Compound & Space group & Functional & Density [g/cm³] & Energy above competing phases [meV/atom] & Cohesive energy [eV/atom] \\
\hline
LaMgNiN3 & P21/m & r²SCAN & 4.73 & 156 & 4.74 \\